tetragonal Li2CdGeO4 (space group #82) by r2SCAN, averaged at 300 K => avg. mh* 2.95 m_0
rhombohedral CaTi(BO3)2 (space group #148) by r2SCAN => density ρ 3.27 g/cc, energy relative to the most stable decomposition products 7 meV atom⁻¹, E_coh 6.66 eV per atom